Simulation summary

| Formula | Symmetry | System | Theory | Remark | Result |
|---|---|---|---|---|---|
| hydroxylated monoclinic ZrO₂ (1̄11) surface with a bridging OH density of 4.5 nm⁻² | - | MoO2Cl2 adsorbed on a full inhibitor layer of acetylacetone (enol) (bound by Hacac + OH* → C5H7O2* + H2O; 3.0 per nm²), less one molecule per cell,, cell footprint 1.33 nm² | transition-state theory on rev-vdW-DF2//r2SCAN+rVV10 | not checked against measurements; the reference layer relaxed to a lower form; with estimated vibrations | activation energy of non-dissociative desorption at 400 °C (Arrhenius) 1.01 eV; log10 of the rate coefficient for molecular desorption in s⁻¹ at 250 °C 8.9; log10 of the rate coefficient for molecular desorption in s⁻¹ at 400 °C 11.1; log10 of the rate coefficient for molecular desorption in s⁻¹ at 550 °C 12.5 |
| CoAl(110) slab, Al/Co-terminated, with adsorbed atomic Cl | - | - | r2SCAN+rVV10//rev-vdW-DF2 | the same calculation in rev-vdW-DF2 missed its lab check on binding energies; the slab's lower magnetic state isn't used | harmonic ΔG_ads at 200 °C, 10 Pa -2.98 eV; harmonic ΔG_ads at 300 °C, 10 Pa -2.77 eV; harmonic ΔG_ads at 400 °C, 10 Pa -2.56 eV |
| WC | P-6m2 | randomly placed S atoms on C sites, 11.8 per 100 lattice sites, or 24% of the C sites | DFT-PBEsol | - | typical S–S nearest-neighbor distance 2.94 Å; typical separation of S from its nearest C neighbour 2.91 Å; typical separation of S from its nearest W neighbour 2.30 Å; typical C–C nearest-neighbor distance 2.88 Å; typical separation of C from its nearest W neighbour 2.18 Å; typical W–W nearest-neighbor distance 2.81 Å |
| α-AlF₃(011̄2) at the hexacoordinated surface site | - | ligand transfer F* + CCl4 → Cl* + CFCl3, which hands Cl to a top Al atom (originally bonded to 6 F), simulation cell with a 1.92 nm² cross-section parallel to the surface | r2SCAN+rVV10 | not checked against measurements | adsorption energy before reaction (negative if bound) -0.69 eV; energy change of reaction, separated reactants to products after desorption 0.09 eV; reaction energy before product desorption, relative to the separated reactants -0.68 eV; ΔE_des of the gaseous product 0.78 eV |
| amorphous 1:3:2 indium-gallium-zinc oxide | - | Ga atom (with a share of the trapped electrons; neighbours O at 1.85, 1.89 and 1.97 Å; nearest metal In at 2.64 Å; 1.71 Å from the defect) at an O vacancy (charge 0; the missing O was bonded to 3 In and 1 Ga; nearest metals Ga at 1.7 Å, In at 2.2 Å, In at 2.5 Å, In at 2.6 Å and Zn at 3.1 Å) | LAK ΔSCF on r2SCAN geometries | not checked against measurements; a learned potential made the glass | Ga 2p XPS binding energy shift vs. the mean over Ga atoms in the defect-free film -0.82 eV |
| zinc-blende Si₀.₅Ge₀.₅ | F4̄3m | substitutional cobalt impurity at the silicon site (CoSi), ordered phase of the alloy, minimum-energy defect configuration at each q | DFT-r2SCAN | not checked against measurements | trace of the relaxation volume tensor for q = -1, EF at the VBM -2.9 Å³; relaxation volume in charge state -1 with the Fermi level at the conduction band minimum -0.1 Å³; minimum dE_f/dε over defect orientations for biaxial tensile strain in the (001) plane, q = -1, EF at the VBM 1 meV/%; (dE_f/dε_∥)_max over orientations, (001) biaxial strain, tension positive, q = -1, EF = E_VBM 57 meV/%; strain derivative of the defect formation energy for uniaxial stress along [110] (tensile strain positive), charge state -1, EF at the VBM, minimum over defect orientations 0 meV/%; max ∂E_form/∂ε for [110] uniaxial stress, tension positive, maximum taken over orientations, charge state q = -1, εF = VBM 28 meV/% |
| diamond cubic Si | Fd-3m | Ge on Si's site next to interstitial N, charge -1, C1 symmetry, local vibrational mode: the highest of 2, an asymmetric Si-N-Si stretch | DFT-r2SCAN | - | proportion of the vibrational mode's kinetic energy localised on the nitrogen of the defect 0.80; higher of the kinetic energy distribution (KED) fractions for the 2 silicon atoms 1.64 Å from the defect's nitrogen 0.10; fraction of the mode's kinetic energy on a Si atom 1.64 Å from the defect's N atom (smaller fraction of 2 such atoms) 0.10; angular deviation from ⟨111⟩ of the motion of the nitrogen atom in the defect 2 ° |
| an isolated pair of neutral Li and Cd atoms | - | lowest electronic state found, relative to the separate atoms | scalar-relativistic r2SCAN | not checked against measurements | two-body interaction energy at 0.8 Å separation 76.46 eV; two-body interaction energy at 0.9 Å separation 49.04 eV; two-body interaction energy at 1 Å separation 32.00 eV; two-body interaction energy at 1.1 Å separation 21.42 eV; two-body interaction energy at 1.2 Å separation 14.72 eV; two-body interaction energy at 1.3 Å separation 10.35 eV |
| amorphous Al₂O₃ surface with an OH density of 7.2 nm⁻² | - | PCl3 adsorbed, cell footprint 1.11 nm² | r2SCAN+rVV10 | includes a surface proton's move; one patch of a glass that a learned potential made; the slab has a lower form | change in the cell's dipole moment on adsorption (positive if its positive end points outward) -0.25 e Å; zero-point correction to the adsorption energy, ΔE_ZPE 0.05 eV; harmonic-limit adsorption entropy at 250 °C, 1 bar -169 J/(mol K) |
| pair of neutral Ni and Pt atoms in vacuum | - | putative electronic ground state | scalar-relativistic r2SCAN | - | HOMO level at 0.35 Å separation -5.30 eV; HOMO level at 0.4 Å separation -5.32 eV; HOMO level at 0.45 Å separation -5.31 eV; HOMO level at 0.5 Å separation -5.26 eV; HOMO level at 0.6 Å separation -5.70 eV; HOMO level at 0.7 Å separation -5.11 eV |
| gas-phase reaction AlH3(NEtMe2) → AlH2(NEtMe2) + H | - | - | PBE0-D3(BJ) | - | Al-H bond length to the leaving ligand in the reactant 1.605 Å; total Wiberg-Mayer bond order to the dissociating ligand 0.91; relaxed force constant of the cleaved bond, before cleavage 190 N/m; Bader charge of the leaving ligand in the reactant -0.76 e; electronic bond dissociation energy without fragment relaxation 364 kJ/mol |
| amorphous InGaZnO4 of low density (5.53 g/cm³) | - | In atom (with a share of the trapped electrons; neighbours O at 2.17, 2.23, 2.29 and 2.30 Å; nearest metal Zn at 3.01 Å; 4.04 Å from the defect) at interstitial H (charge -1; as a hydroxyl; nearest metals Ga at 2.3 Å, Zn at 2.4 Å, Zn at 2.7 Å, Ga at 2.8 Å and In at 2.9 Å) | LAK on r2SCAN geometries | such values missed their lab check, which had only other elements; a learned potential made the glass; metals trap two of the electrons, and in HSE06 such forms are almost never as stable as charge +1; the sign means little, as η is near 1 | ¹¹⁵In nuclear quadrupole coupling constant (C_Q) -264 MHz; asymmetry parameter η of the electric field gradient tensor 0.91 |